Calculated properties

compound & case & functional & remark & result \\
\hline
Si substituting for Sc at the Σ11 (113)[1-10] symmetric tilt grain boundary in L12 Al3Sc & 1.81 solute atoms per nm² & r²SCAN & the solute changed the boundary's structure & closest Si-Al approach 2.63 Å; closest Si-Sc approach 2.84 Å; Bader charge of the Si solute -1.90 e; extra boundary-normal displacement of the grains compared with the clean boundary (positive = expansion) -0.11 Å \\
Si at the Σ3(112)[1-10] symmetric tilt GB in fcc Al & substituting for Al, 5.12 solute atoms per nm² & r²SCAN & the solute changed the boundary's structure & closest Si-Al approach 2.61 Å; d_min(Si-Si) 2.82 Å; extra boundary-normal displacement of the grains compared with the clean boundary (positive = expansion) -0.49 Å \\